Calculated properties

formula  symmetry  method  result
rhombohedral Li4GaAl3O8  R-3m  r²SCAN  nearest neighbours (Al–O) 1.91 Å; nearest neighbours (Ga–O) 1.97 Å; nearest neighbours (Li–O) 2.08 Å
monoclinic TlCuAlF6  C2  r²SCAN  nearest neighbours (Al–F) 1.79 Å; nearest neighbours (Cu–F) 1.90 Å; nearest neighbours (Tl–F) 2.76 Å